formula, space group, system, theory, remark, result
interstitial Co in amorphous Zr₂Al₂O₇, -, "charge state q = +1, electron chemical potential at midgap, average over the cells' most stable sites", DD-PBE0 on r²SCAN geometries, not checked against measurements; a learned potential made the glass, solution energy relative to an isolated Co atom -3.06 eV
Ir, Fm-3m, "solute Sn on the (111) surface, unreconstructed, with the B step (close-packed, with a triangular microfacet), on the vicinal (332) surface with terraces 12.5 Å wide, one Sn per 8.1 Å of step, with Sn in place of a top-layer Ir atom at the step's foot", DFT-PBEsol, -, vertical position with respect to the bulk-terminated step edge (positive upward) -1.81 Å; lateral offset from the unrelaxed step edge toward the lower terrace 1.04 Å; d_min(Sn-Ir) 2.64 Å
HfSiO4, I41/amd, "La on Hf's site next to a vacancy of O, charge +2, spin 1/2, about C1 symmetry, nucleus: O with 1 Si at 1.65 Å and 2 Hf at 2.10 to 2.88 Å, with the most spin", DFT-HSE06, the defect's images may have set the spin's place, isotropic ¹⁷O HFCC -54.4 MHz; ¹⁷O anisotropic HFCC A_aniso (A∥ = A_iso + 2A_aniso) -94.8 MHz; ¹⁷O quadrupolar coupling constant C_Q -9.73 MHz; quadrupolar asymmetry parameter η_Q 0.76; spin density integrated over the atom's Voronoi cell 0.581 electrons; atomic s spin population ρ_s (PAW sphere) 0.011 electrons
amorphous In-Zn-O with In:Zn = 2:1, -, "O atom (bonded to 4 In; 2.59 Å from the defect) at an O vacancy holding two H (charge +2; as one H on metal and a hydroxyl; the missing O was bonded to 3 In and 1 Zn; nearest metals In at 2.1 Å, In at 2.1 Å, In at 2.6 Å, Zn at 2.9 Å and In at 3.2 Å)", LAK on r²SCAN geometries, such values missed their lab check; a learned potential made the glass, NQCC C_Q for ¹⁷O -1.84 MHz
a 4-layer stack of WS2 in AbA BcB AbA BcB stacking, -, "sites lettered from the bottom, anions in capitals", optB86b-vdW, not checked against measurements; this method probably binds layers somewhat too strongly, interlayer adhesion energy per interface 25.05 meV/Å^2
H interstitial in amorphous Ga-Sn-O (Ga:Sn = 1:1), -, -, DFT-HSE06, a learned potential made the glass; probably too shallow; leaves out levels buried in the valence band, "std. dev. over sites of the occupied H KS level, charge -1 0.23 eV"
first transition state in the aqueous cleavage of the B-O bond of B(OH)2-OSi(OH)3 (a cluster model of borosilicate glass) by acid hydrolysis with H3O⁺, -, "4 further explicit waters, etchant at 1 mol/L, associative path; at this point: B-O forms", ωB97M-V/SMD//B3LYP-D4, -, B–O(leaving group) Wiberg bond index 0.90; IAO atomic charge at the B centre 0.94 e; IAO charge on the leaving O -0.87 e; Wiberg bond index of the forming B–O bond 0.26
Nb diffusion along the Σ5 (210)[001] symmetric tilt grain boundary in fcc Rh, -, -, RPBE, the same calculation in r2SCAN missed its lab check, "E_a along [001], with any defect formation energy included 1.98 eV; E_a along [1-20], with any defect formation energy included 2.22 eV; activation energy difference relative to bulk diffusion, along the easiest direction -1.45 eV; difference between grain-boundary and bulk activation energies plus segregation energy (lowest-barrier direction) -1.53 eV"
Cl elimination from adsorbed SiH₂Cl₂ to adsorbed SiH₂Cl on Si-terminated PtSi(011) (lattice axes b < a < c) carrying 5.1 F/nm², -, periodic surface cell of 1.58 square nanometres, harmonic transition-state theory on optB88-vdW//rev-vdW-DF2, the same calculation in rev-vdW-DF2 missed its lab check on clean surfaces' barriers, log10 k_fwd (s⁻¹) at 200 °C -8.0; log10 k_fwd (s⁻¹) at 300 °C -4.6; log10 k_fwd (s⁻¹) at 400 °C -2.2; decadic logarithm of the reactive sticking coefficient at 300 °C in the absence of blocking by the layer -16.7
pristine aluminum (111) substrate, -, "C atom (in C5H5Co; bonded to H, 2 C and Co; one of 5 alike) of the adsorbed product of the step Co(C5H5)(CO)* → Co(C5H5)* + CO* (earlier: CoCp(CO)2 dissociates at its bond to CO), θ = 0.91 nm⁻²", r²SCAN ΔSCF on r²SCAN+rVV10 geometries, "its lab check passed, but had no case like this; the product may have lower forms", "C 1s BE (vs. E_F, one-point calibration to experiment) 284.53 eV"
cluster of 4 aluminum atoms on an octahedrally coordinated (1T) HfS₂ monolayer, -, "most stable structure located, not reacted with the substrate", r²SCAN+rVV10, this method missed its lab check, "cluster binding energy per atom vs. separated adatoms on the surface (positive = bound) 0.09 eV; E_(N−1) + E_1 − E_N (adsorbed clusters and isolated adatom) 0.28 eV; energy per atom relative to the bulk metal 1.26 eV; per-atom atomization energy of the supported cluster, to free atoms and the bare surface 2.48 eV; dissociation energy into adsorbed 2-atom and 2-atom clusters 0.66 eV"
W, Im-3m, "ordered alloy with Rh on 1 of 16 W sites, neutral W15Rh cell of symmetry Pm-3m, in tension along [100], other stresses relaxed", RPBE, -, true stress in tension at 1% strain 3.29 GPa; true stress in tension at 2.5% strain 7.72 GPa; true stress in tension at 5% strain 13.8 GPa; true stress in tension at 7.5% strain 18.3 GPa; true stress in tension at 10% strain 20.8 GPa; true stress in tension at 12.5% strain 21.5 GPa